Calculated properties

LaY2LuO6 (P3m1, #156), -1.5% biaxial strain in the (0001) plane
functional: LDA
volume: 13 Å³/atom

CsKAuP (P21/m, #11)
functional: r2SCAN
remark: doubtful
mean electronic relative permittivity: 6.161
long-wavelength refractive index (mean over directions): 2.482

SrBi2O6 (P-31m, #162), at 9 GPa
functional: HSE06+BSE
refractive index at 589 nm with excitons: 2.251

Sc2TeSe (P-6m2)
functional: PET-OMat-S (machine-learned potential)
bulk modulus: 68 GPa

CsNaZn2P2 (P-3m1, #164)
functional: HSE06
computed smallest direct gap: 1.592 eV

VF2Cl2 (P2/c), at 4.5 GPa
functional: optPBE-vdW
computed band gap: 0.0 eV

In3GaN4 (P3m1, #156)
functional: B1WC
computed smallest direct gap: 0.880 eV

SrCoSi (P4/nmm, #129)
functional: MACE-MPA-0 (machine-learned potential)
remark: without LO-TO splitting
highest zone-center phonon: 281 cm-1

Mg2Zn2S3Te (P3m1, #156), at 2 GPa
functional: r2SCAN0
volume: 23 Å³/atom

Ga6AlSb7 (I-4m2, #119)
functional: r2SCAN
volume: 29 Å³/atom

Mn2B2Si (Cmmm, #65), -1.6% biaxial strain in the (001) plane
functional: r2SCAN
lowest optical phonon at the zone centre (negative if imaginary): 196.6 cm⁻¹

NbRh2Hg (I4/mmm), -1% biaxial strain in the (001) plane
functional: PBEsol
volume: 15 Å³/atom